BaMg5Sn2 (Immm, orthorhombic) | r²SCAN | phonon-limited resistivity at 300 K along the best direction in r2SCAN: 58.82 μΩ cm | ratio of the highest to the lowest resistivity by direction in r2SCAN: 1.52 | phonon-limited resistivity at 77 K by Ziman's formula in r2SCAN: 12.01 μΩ cm | rise of the phonon-limited resistivity with temperature at 300 K in r2SCAN: 0.359 % per K | Drude lifetime of the electrons at 300 K in r2SCAN: 16.1 fs | plasma energy in r2SCAN: 2.07 eV